Computed values

We ran LAK ΔSCF on r²SCAN geometries on a Ga atom (neighbours O at 1.87, 1.90 and 1.92 Å; H at 1.53 Å; nearest metal Ga at 2.96 Å; 1.53 Å from the defect) at an O vacancy holding one H (charge -1; as H on metal; the missing O was bonded to 3 Ga; nearest metals Ga at 1.9 Å, Ga at 2.4 Å, Ga at 2.5 Å, Ga at 2.7 Å and Zn at 3.4 Å) in a-InGaZnO4 cooled at a rate of 3 × 10¹² K/s (remark: not checked against measurements; a learned potential made the glass; it may ionize in a larger cell; metals trap two of the electrons, and in HSE06 such forms are almost never as stable as charge +1; without the cell's charged background, about 0.2 eV higher per unit of positive charge) and found that its Ga 2p core-level binding energy shift relative to the Ga average in the defect-free film is 0.09 eV.